Formula; Symmetry; Functional; Formation energy per atom [eV per atom]; experimental value
Na2Sr2N; P-3m1; r2SCAN+rVV10; -0.42; -
LuB3O6; Ibam; r2SCAN+rVV10; -2.98; -
CaMg2Ga2N4; Cm; DFT (r2SCAN); -0.83; -
Ca3PdO4; C2/m; r2SCAN+rVV10; -2.56; -
NH4AgCl4; P-4; vdW-DF-cx; -0.51; -
ZnGaAl; Cmcm; DFT (r2SCAN); 0.14; -
TaFeP; Pnma; DFT (r2SCAN); -0.73; -
Bi4Re2O13; P21; DFT (r2SCAN); -1.55; -
LiMgAgIn; F-43m; DFT (r2SCAN); -0.28; -
Ba3TbHg3Tl; P4mm; DFT (r2SCAN); -0.55; -
YAgBi2; P4/nmm; r2SCAN+rVV10; -0.54; -
La2Ge2S; R-3m; r2SCAN+rVV10; -1.44; -
Li2MgIrSi; R3m; DFT-PBEsol; -0.46; -
FeB-type ZrGe; -; DFT (r2SCAN); -0.88; -
LiAlSi; P-6m2; DFT (r2SCAN); -0.02; -
LaW2O6; P4/mmm; DFT (r2SCAN); -2.62; -
wurtzite ZnO; -; DFT (r2SCAN); -1.63; formation enthalpy = -350.46 kJ/mol (single crystal, 298.15 K, calorimetry)
TlInI2; R-3m; r2SCAN+rVV10; -0.58; -
Au2HgP2; Cmcm; r2SCAN+rVV10; -0.17; -
AuAl; P213; DFT (r2SCAN); -0.31; AuAl (phase not stated): formation enthalpy = -77.4 kJ/mol, or -0.401 eV/atom (assumed ordered)
LiCoF4; Cmmm; hybrid DFT (HSE06); -2.55; -
KCdAs3O6; P3c1; DFT (r2SCAN); -1.35; -
LiCa4N2F3; C2/m; DFT (r2SCAN); -2.43; -
LiGe2P3; Imm2; HSE06+D3; -0.21; -
SnTa2O6; C2/c; r2SCAN+rVV10; -2.79; -
Pb3SnSe3I2; R3m; r2SCAN+rVV10; -0.61; -
TaOI2; Pmma; r2SCAN+rVV10; -1.47; -
ThReZn; Imma; r2SCAN+rVV10; -0.12; -
BaSr(TeO3)2; P1; DFT (r2SCAN); -2.05; -
LiTiNi2; Fm-3m; DFT-PBEsol; -0.20; -
Sr6GaGe; Amm2; DFT (r2SCAN); -0.31; -
Nb2Te; P4/mmm; DFT (LDA); -0.28; -